DFT results

r2SCAN+rVV10 gives a freestanding Hf0.5Zr0.5O2 membrane with (111) faces and 8 cation layers, derived from the monoclinic P21/c polymorph (interleaved Hf and Zr planes, each face modified by 4 replacement(s) of one O with 2 F per 49 Å² cell) (remark: not checked against measurements) a vertical distance from cation layer 7 to cation layer 8, counted from the face where the vacuum level is higher of 2.905 Å.